Calculated properties

## Ir(PF3) on the Al/Ir-terminated (110) surface of IrAl
RPBE//rev-vdW-DF2 results
remark: the same calculation in rev-vdW-DF2 missed its lab check
formation energy (against Ir(s), HF(g), PH3(g) and H2(g)): -1.05 eV

## a-InGaZnO4 (cooling rate 270 K/ps), 24 Zn atoms, quenched sample no. 1, free of defects
LAK on r2SCAN geometries results
remark: such values missed their lab check; a learned potential made the glass
mean size of the quadrupole coupling C_Q of ⁶⁷Zn (over all): 24.4 MHz
mean size of the quadrupole coupling C_Q of ⁶⁷Zn (over the 21 bonded to 4 O): 23.1 MHz

## β-Si3N4(10-10) with NH2 and NH coverages of 4.5 and 4.5 nm⁻², etch step (*N)3Si(NH2) + HF(g) → (*N)3SiF + NH3(g) (HF replacing NH2, with a neighbouring group of the surface as the proton's relay), supercell cross-section 1.32 nm²
r2SCAN+rVV10 results
length of the new Si-F bond in the product: 1.62 Å
length of the new N-H bond in the product: 1.01 Å

## alpha-aluminum(III) oxide, Be_Al, lowest-energy configuration for each charge state
HSE06 results
remark: not checked against measurements
transition level above valence band (+1/0): 0.83 eV
pressure coefficient of the transition level's height above the valence band (+1/0): -8 meV/GPa
pressure coefficient of the transition level's depth below the conduction band (+1/0): 59 meV/GPa

## titanium(III) nitride (space group Fm-3m, No. 225), Cl_i, another low-energy configuration, substitutional Cl on the N sublattice with the ejected N left off-lattice, Cl with 6 Ti and 10 N neighbors and 0.13 Å from the closest N site of the perfect crystal
r2SCAN results
Bader charge of Cl: -0.87 e
Bader volume of Cl: 15.5 Å³

## bismuth-doped Si3Ge (P-4m2) with [Bi_Ge] = 1.5×10²¹ cm⁻³ (12.5% of that sublattice), ordered alloy supercell, periodic charge-neutral doping, pristine r2SCAN lattice constants
r2SCAN results
remark: not checked against measurements
change from spin-orbit coupling in the Fermi level's depth in the band (undoped host with as many electrons in rigid bands): 0.000 eV

## organosilicate glass (SiCOH) with two methyl groups to three Si (modelled as Si27C18O45H54), reaction Si-O + NH3 → Si-NH2 + H-O of one molecule with one Si-O bond, at one 1.63 Å bond picked for a low product, with the attacked Si bonded to 3 O and 1 C, and the leaving O to 2 Si at an angle of 138° to the bond
r2SCAN on r2SCAN+rVV10 geometries results
remark: barely checked against measurements; the glass is a bond-switching model; probably about 0.2 eV too low, to judge by coupled cluster on molecules
transition-state energy (relative to the free gas and the empty glass): 1.21 eV
activation barrier (from the molecule's lowest state beside the bond): 0.67 eV

## hcp Ru(0001) / Pmmn Cu3Al(100) junction, bottom layer first, 4 lower to 1 upper surface cells, strain at most 2.6%, close-packed rows parallel
LAK + Landauer transport results
remark: the same calculation in r2SCAN missed its lab check on sharp joins of pure metals; an idealized interface
specific resistance: 1.30 fΩ m²
mean electron reflection probability (incident from the lower Ru): 72.2 %
mean electron reflection probability (incident from the upper Cu3Al): 53.0 %
Landauer conductance per area: 0.4814 ×10¹⁵ S/m²

## the reaction acac* + N2H4* → Hacac* + NH2NH* on Ru(0001), Hacac: acetylacetone (enol), acac: acetylacetonate
harmonic transition-state theory on RPBE//rev-vdW-DF2 results
remark: close to its periodic image, so may depend on the cell's size
log10 of the backward rate constant in s⁻¹ (300 °C, per site at unit coverages): 10.1

## ZnO (space group P63mc) with 1.39% Al occupancy of the Zn sites (5.9×10²⁰ Al atoms per cm³), periodically repeated neutral dopants, lattice constants fixed at the undoped r2SCAN values, no SOC
LAK on r2SCAN geometries results
remark: not checked against measurements
number of free electrons per dopant: 1

## amorphous multicomponent oxide with In, Ga and Zn cations in a mole ratio of 1:3:6, Zn atom (bonded to 4 O; 2.58 Å from the defect) at interstitial H (charge +1; as a hydroxyl; nearest metals Ga at 2.4 Å, Zn at 2.6 Å, Zn at 2.7 Å, Zn at 2.8 Å and Ga at 3.2 Å)
HSE06 on r2SCAN geometries results
remark: such values missed their lab check; a learned potential made the glass
quadrupole coupling C_Q of ⁶⁷Zn: 18.9 MHz

## the aqueous oxidation of the Si-H bond of Si(OSiH3)3-H (a cluster model of silicon's native oxide) by HO2⁻, 3 further explicit waters, etchant at 1 mol/L, multistep oxidation
LC-ωPBE-D3(BJ)/SMD//B3LYP-D4 results
remark: this method missed its lab check; the change with temperature is unreliable
log10 of the Eyring rate per bond in s⁻¹ (80 °C, 1 mol/L of etchant): -1.8

## Ti2N (space group P42/mnm), Ta migration by the interstitial mechanism
PBEsol on r2SCAN geometries results
remark: not checked against measurements
migration barrier (along [110]): 1.63 eV
migration barrier (in all three dimensions): 1.68 eV
solution energy at the highest saddle (against bulk Ta): 6.99 eV
energy of the true interstitial above the lowest form, where it takes a host atom's site: 0.92 eV
migration barrier as a true interstitial, never resting on a host atom's site: 0.76 eV

## Cl⁻ + ScClI dissociation channel of isolated ScCl2I⁻
ωB97M-V//ωB97X-D3(BJ) results
remark: not checked against measurements; unsure, as CCSD(T) disagrees
dissociation energy at 0 K: 3.51 eV

## diamond cubic elemental silicon (space group Fd-3m, No. 227), W_i, defect conc. 1E20/cm³, charge 0
PBEsol (partly with r2SCAN force constants) + T-matrix and Boltzmann transport results
remark: the same calculation in r2SCAN missed its lab check; from a small supercell, whose images affect the defect strongly
mean phonon-defect scattering rate (1 THz): 1.7 ns⁻¹
mean phonon-defect scattering rate (1.5 THz): 11 ns⁻¹
mean phonon-defect scattering rate (2 THz): 56 ns⁻¹
mean phonon-defect scattering rate (3 THz): 260 ns⁻¹
mean phonon-defect scattering rate (4 THz): 190 ns⁻¹
mean phonon-defect scattering rate (6 THz): 190 ns⁻¹

## isolated C⁰–Ca⁰ atom pair, lowest state found, E(AB) − E(A) − E(B)
scalar-relativistic r2SCAN results
remark: not checked against measurements
interaction energy (0.35 Å apart): 811.7 eV
interaction energy (0.4 Å apart): 585.3 eV
interaction energy (0.45 Å apart): 437.1 eV
interaction energy (0.5 Å apart): 334.8 eV
interaction energy (0.6 Å apart): 199.9 eV
interaction energy (0.7 Å apart): 116.0 eV